Formula	Space group	Method	Bandgap difference (lowest direct − fundamental, DD-r2SCANH) [eV]
Al2MgS4	R3m	DD-r²SCANH	0.77
NaBeSb	P-6m2	DD-r²SCANH with spin-orbit coupling	1.35
HSSc	P6_3/mmc	DD-r²SCANH	0.00
γ-Ca2O4Si	-	DD-r²SCANH	0.13
CaZrO3	R3c	DD-r²SCANH with spin-orbit coupling	0.10
AlCuN3P	C222_1	DD-r²SCANH with spin-orbit coupling	0.24
AlLi5S4	P2_1/m	DD-r²SCANH	0.19
Li2MgSiO4	Pc	DD-r²SCANH	0.15
MgO7S2	C2	DD-r²SCANH	0.00
BiF6Lu	P-6	DD-r²SCANH with spin-orbit coupling	0.39
Sr5Cu2F12	I4/mmm	DD-r²SCANH with spin-orbit coupling	0.00
AgP5Si3Zn	P1	DD-r²SCANH with spin-orbit coupling	0.23